{"compound": "AlHF2 on Al-terminated Al3Ti(110)", "method": "RPBE//rev-vdW-DF2", "remark": "the same calculation in rev-vdW-DF2 missed its lab check", "adsorption energy, with more negative values meaning stronger binding [eV]": -1.33, "formation energy with Al(s), HF(g) and H2(g) as reference states [eV]": -3.41}
{"compound": "HCN on Si-terminated NbSi2(10-12)", "method": "r²SCAN+rVV10//rev-vdW-DF2", "remark": "the same calculation in rev-vdW-DF2 missed its lab check", "adsorption energy, with more negative values meaning stronger binding [eV]": -2.31, "formation energy relative to CH4(g), NH3(g) and H2(g) [eV]": 1.28}
{"compound": "the gas-phase dissociation BF3(SMe2)⁺ (in loosely held pieces) → BF3⁺ + Me2S", "method": "ωB97M-V//ωB97X-D3(BJ)", "remark": "not checked against measurements; unsure, as CCSD(T) disagrees", "energy of dissociation at 0 K [eV]": 6.81}
{"compound": "clean Pt(111)", "system": "3-hexyne adsorbed, 1.07 nm² supercell, gas pressure 10 Pa", "method": "transition-state theory on optB88-vdW//r²SCAN+rVV10", "remark": "not checked against measurements; its electronic state is in doubt", "common logarithm of the fraction of sites occupied by the intact molecule at equilibrium at 250 °C, disregarding reactions": 0.0}
{"compound": "He + N system (two neutral atoms in free space)", "system": "head-on impact, CM-frame energies, lowest electronic state obtained", "method": "scalar-relativistic r²SCAN", "remark": "not checked against measurements", "minimum interatomic separation R_min in a collision at 1 eV [Å]": 1.643, "minimum interatomic separation R_min in a collision at 3 eV [Å]": 1.330, "minimum interatomic separation R_min in a collision at 10 eV [Å]": 0.741, "minimum interatomic separation R_min in a collision at 30 eV [Å]": 0.548, "minimum interatomic separation R_min in a collision at 100 eV [Å]": 0.3747, "minimum interatomic separation R_min in a collision at 300 eV [Å]": 0.2347}
{"compound": "gas-phase reaction Co(CO)2(NO)(CNMe) → Co(CO)2(NO) + CNMe", "system": "CNMe: methyl isocyanide", "method": "a collision-limit estimate on ωB97M(2)//PBE0-D3(BJ)", "remark": "not checked against measurements; the functionals disagree widely; far from the other functionals", "upper-limit estimate of log10(k∞ / s⁻¹) at T = 200 °C": -11.0, "upper-limit estimate of log10(k∞ / s⁻¹) at T = 300 °C": -5.9, "upper-limit estimate of log10(k∞ / s⁻¹) at T = 400 °C": -2.3}
{"compound": "AuAl2", "space_group": "Fm-3m", "system": "fluorite-type structure, in tension along [100], other stresses relaxed", "method": "r²SCAN", "remark": "past the first instability in r2SCAN", "shortest Al–Al bond length at peak stress among bonds present in the unstrained crystal [Å]": 2.73, "length of the longest original Al–Al bond at the stress maximum [Å]": 4.05, "smallest gold–aluminum separation at maximum stress between atoms that were neighbours at zero strain [Å]": 2.8, "d_max(Au–Al) at peak stress over pairs that are neighbors at zero strain [Å]": 2.80}
{"compound": "HCOOH on H-covered Ru(0001) (θ_H = 1 ML, fcc hollows)", "system": "not dissociated, surface concentration 0.99E14 cm-2", "method": "r²SCAN+rVV10", "sum of the net atomic Bader charges over the adsorbate [e]": -0.03, "ΔΦ [eV]": -0.20}
{"compound": "BF3 adsorbed on silicon (100)-(2×1) terminated with one Cl per dimer atom", "system": "not dissociated, surface concentration 0.85E14 cm-2", "method": "rev-vdW-DF2//r²SCAN+rVV10", "remark": "not checked against measurements", "Ead (negative values indicate attraction to the surface) [eV]": -0.13}
{"compound": "Ga-Zn-O in the amorphous phase (Ga:Zn at. ratio 1:1)", "system": "O atom (neighbours Ga at 1.83 Å (which has 4 O), Ga at 1.94 Å (4 O), Zn at 2.05 Å (4 O); 2.64 Å from the defect) at an O vacancy (charge +1; the missing O was bonded to 2 Ga and 1 Zn; nearest metals Ga at 1.6 Å, Ga at 1.8 Å, Zn at 2.5 Å, Ga at 3.0 Å and Zn at 3.3 Å)", "method": "r²SCAN", "remark": "not checked against measurements; a learned potential made the glass; this form is never the stable one in HSE06", "contact hyperfine parameter for O-17 [MHz]": -91.0, "oxygen-17 principal hyperfine parameter A of smallest magnitude [MHz]": -68.0, "intermediate-magnitude principal component of the oxygen-17 hyperfine interaction [MHz]": -69.0, "largest-magnitude ¹⁷O A-tensor principal component [MHz]": -137}
{"compound": "Cu", "space_group": "Fm-3m, No. 225", "system": "interstitial N at the extrinsic stacking fault on (111)", "method": "PBEsol on r²SCAN geometries", "remark": "not checked against measurements", "E_seg at the most favorable fault site, negative for attraction to the fault [eV]": -0.149}
{"compound": "dissociation of SiH3N(C(CH3)(NCH3))(CH3)* into Me-amd* and SiH3* on Si-terminated CoSi2(111)", "system": "Me-amd: N,N'-dimethylacetamidinate", "method": "optB88-vdW//rev-vdW-DF2", "remark": "not checked against measurements", "reaction energy for separately adsorbed reactants and products [eV]": -0.89}
{"compound": "the reaction SiCl2F* → SiClF* + Cl* on Si-terminated hexagonal MoSi2(10-11)", "method": "RPBE//rev-vdW-DF2", "remark": "the saddle has no imaginary mode on a rigid slab", "Ea from the adsorbed reactant [eV]": 0.13}
{"compound": "hydroxylated m-ZrO2(-111) with 4.5 bridging OH/nm²", "system": "tetrakis(dimethylamido)zirconium adsorbed, simulation cell cross-section 1.33 nm²", "method": "r²SCAN+rVV10", "remark": "includes a rearrangement of the surface", "Δμz of the cell on adsorption, with z along the outward normal and positive meaning positive end outward [e Å]": 0.26, "shift in the adsorption energy due to zero-point vibrations [eV]": 0.22, "entropy of adsorption in the harmonic approximation at 250 °C and 1 bar [J/(mol K)]": -337}
{"compound": "gas-phase dissociative electron attachment e⁻ + SnEt2 → SnEt + C2H5⁻", "method": "r²SCAN-D4//ωB97X-D3(BJ)", "remark": "not checked against measurements", "thermodynamic threshold (T = 0 K) [eV]": 2.37}
{"compound": "HfO2(-111) (monoclinic, fluorinated, 18.3 F/nm²)", "system": "one impact of a neutral 35 eV Ar atom, incident along the normal, aimed at a point 0.1 Å from the highest Hf atom, on a line that passes 0.54 Å from F 1.8 Å above the top and 0.10 Å from Hf at the top, slab at 0 K, depths below the host's highest atom, negative above it", "method": "r²SCAN molecular dynamics", "remark": "one trajectory, not a mean", "potential energy gain after 214.7 fs [eV]": 14.21, "potential energy gain after 298.1 fs [eV]": 12.03}
{"compound": "adsorbed CHCO on Rh(211)", "method": "rev-vdW-DF2", "Bader net charge Q_ads [e]": -0.61, "Δφ on adsorption at 1.07 nm² per adsorbate [eV]": -0.03, "harmonic ν_max of the adsorbate [cm-1]": 2956}
{"compound": "antipolar orthorhombic (Pbca) Hf0.5Zr0.5O2 with Er on 12.5% of the cation sites and compensating vacancies on 3.12% of the O sites", "system": "stress-free, one quasi-random Hf14Zr14Er4O62 cell", "method": "r²SCAN", "remark": "not checked against measurements", "min(apc, bpc, cpc) [Å]": 5.072, "median of the three pseudocubic lattice parameters [Å]": 5.136, "longest pseudocubic lattice constant [Å]": 5.266}
{"compound": "α-cristobalite SiO2(101) with 4.9 single silanols per nm²", "system": "surface O atom (bonded to H and Si, and to Hf of the adsorbate; level with the adsorbate-free surface's top heavy atom) beside the adsorbed product of the step O-H* + Hf(OEt)4 → O-Hf(OEt)3* + EtOH, coverage 0.61 per nm²", "method": "r²SCAN ΔSCF on r²SCAN+rVV10 geometries", "remark": "its lab check passed, but had no case like this; the product may have lower forms", "EB(O 1s) (adsorbate-free surface E_vac = 0, calibrated to one experimental line) [eV]": 538.99, "binding energy offset of the oxygen 1s photoemission peak from the substrate's own peak [eV]": 1.01, "initial-state part of BE(O 1s) − BE(substrate O 1s) [eV]": 0.78, "final-state contribution to the O 1s core-level shift relative to the substrate peak [eV]": 0.23}
{"compound": "an isolated pair of neutral Ir and Tl atoms", "system": "lowest electronic state found, spin-unrestricted", "method": "scalar-relativistic r²SCAN", "net number of unpaired electrons at 0.5 Å": 0.00, "net number of unpaired electrons at 0.6 Å": 0.00, "net number of unpaired electrons at 0.7 Å": 0.00, "net number of unpaired electrons at 0.8 Å": 0.00, "net number of unpaired electrons at 0.9 Å": 0.00, "net number of unpaired electrons at 1 Å": 0.00}
{"compound": "gas-phase ion-pair formation e⁻ + ZrCpCl3 → ZrCpCl2⁺ + Cl⁻ + e⁻", "method": "ωB97M-V//ωB97X-D3(BJ)", "remark": "not checked against measurements", "thermodynamic threshold (T = 0 K) [eV]": 8.02}
{"compound": "YAu3 intermetallic", "space_group": "Pmmn, No. 59", "system": "r2SCAN-relaxed structure, a < c < b", "method": "r²SCAN + Boltzmann transport with a constant relaxation time", "remark": "this method missed its lab check on Hall coefficients for a constant mean free path; the mean Hall coefficient's sign depends on the scattering that is assumed", "low-field ordinary Hall constant at 295 K for a field applied along the a direction (positive if hole-like) [×10⁻¹⁰ m³/C]": -3.08, "low-field ordinary Hall constant at 295 K for a field applied along the b direction (positive if hole-like) [×10⁻¹⁰ m³/C]": -2.99, "295 K low-field ordinary Hall coefficient (B along c, electrons negative, holes positive) [×10⁻¹⁰ m³/C]": 1.19, "295 K ordinary Hall coeff. (low field, avg. over directions, − for electrons, + for holes) [×10⁻¹⁰ m³/C]": -1.63}
{"compound": "initially bare a-InGaZnO4 with 7.7 HBr adsorbed per nm²", "system": "removal of one surface atom as H2O(g), 1.16 nm^2 surface supercell", "method": "rev-vdW-DF2//r²SCAN+rVV10", "remark": "not checked against measurements; a rebuilt layer, which a real surface needn't reach; an upper bound; one patch of a glass that a learned potential made", "E_removal (easiest site found, any ligands from the surface) [eV]": 1.45}
{"compound": "beta-Si3N4", "system": "Ge_N defect, 3-coordinate N site, mean N–Si bond length 1.73 Å, spin-only moments 1 μB (charge +2) and 0 μB (charge +1)", "method": "HSE", "remark": "one charge is never the lowest (negative U); such barriers missed their lab check, and real ones can be far lower", "classical hole capture barrier at charge +1 from the configuration coordinate diagram [eV]": 0.08, "activation barrier for capture of a hole at charge +1, Marcus model [eV]": 0.09}
{"compound": "In-Ga-Zn oxide (amorphous, 4:1:1 metal atomic ratio)", "system": "O atom (bonded to 2 In and 1 Zn; 2.73 Å from the defect) at an O vacancy holding one H (charge +1; as H on metal; the missing O was bonded to 3 In and 1 Zn; nearest metals In at 2.0 Å, In at 2.2 Å, Zn at 2.3 Å, In at 2.4 Å and Zn at 3.2 Å)", "method": "HSE06 on r²SCAN geometries", "remark": "such values missed their lab check; a learned potential made the glass", "oxygen-17 quadrupolar coupling C_Q [MHz]": 5.48}
{"compound": "α-Al2O3", "system": "C_i defect, spin-polarized, total moment 0 μB at charge state 0 and 1 μB at charge state -1", "method": "HISS", "remark": "this method missed its lab check", "(−/0) thermodynamic transition level above the valence band edge [eV]": 5.54, "(−/0) thermodynamic transition level below the conduction band edge [eV]": 3.90}
{"compound": "loss of one H atom from adsorbed CH2CHCH2 to the Al/Ir-terminated IrAl(110) surface, leaving CH2CHCH* and H*", "method": "optB88-vdW//rev-vdW-DF2", "remark": "not checked against measurements", "reaction energy for separately adsorbed reactants and products [eV]": 0.27}
{"compound": "individual Ni atom on an uncovered AlN(10-10) substrate", "method": "transition-state theory on HSE06//r²SCAN+rVV10 with r²SCAN+rVV10's prefactor", "remark": "the same calculation in r2SCAN+rVV10 missed its lab check on barriers; assumes that the spin changes freely along the path; functionals disagree on its spin", "single-path hopping rate in the most favourable direction at 25 °C [s⁻¹]": 3.3e+07, "single-path hopping rate in the most favourable direction at 100 °C [s⁻¹]": 3.5e+08, "single-path hopping rate in the most favourable direction at 250 °C [s⁻¹]": 5.1e+09, "single-path hopping rate in the most favourable direction at 400 °C [s⁻¹]": 2.2e+10}
{"compound": "gaseous Te(NMe2)(OH)⁻", "system": "doublet, anion of: (dimethylamido)(hydroxo)tellurium", "method": "ωB97X-D3(BJ)", "Te–N distance [Å]": 2.166, "Te–O distance [Å]": 2.185, "N-Te-O bond angle [°]": 158}
{"compound": "gas-phase reaction InCl(OiPr)2 → In(OiPr)2 + Cl", "method": "a collision-limit estimate on r²SCAN-D4//PBE0-D3(BJ)", "remark": "not checked against measurements", "upper-limit estimate of log10(k∞ / s⁻¹) at T = 200 °C": -22.9, "upper-limit estimate of log10(k∞ / s⁻¹) at T = 300 °C": -16.0, "upper-limit estimate of log10(k∞ / s⁻¹) at T = 400 °C": -11.1}
{"compound": "interstitial Cu atom in a-SiC:H with 42% H", "system": "charge state q = +1, arithmetic mean over cells", "method": "HSE06 on r²SCAN geometries", "remark": "not checked against measurements; the glass is a bond-switching model", "effective migration barrier over 10 Å, measured from the lowest site [eV]": 1.43}
{"compound": "TiO2 in the rutile structure with Al on 2 of the Ti sites and 1 O site left vacant in 12 formula units", "system": "most stable configuration found, stress-free, Pm symmetry", "method": "HSE06 on r²SCAN+rVV10 geometries", "remark": "not checked against measurements", "calculated electronic band gap [eV]": 3.55}